HSE06 gives a defect pair of an As atom occupying a Ge lattice site and a F atom occupying an O lattice site in tetragonal GeO2 (charge +1, spin 1/2, about Cs symmetry, nucleus: F with 2 Ge at 1.92 to 1.98 Å, part of the defect, 2.25 Å from the atom with the most spin) (remark: this charge is never the stable one; in a test radical the isotropic part was over 25% off the all-electron value) an isotropic ¹⁹F hyperfine coupling constant of 515 MHz and an anisotropic hf coupling A_aniso of ¹⁹F (A∥ = A_iso + 2A_aniso) of 93.8 MHz.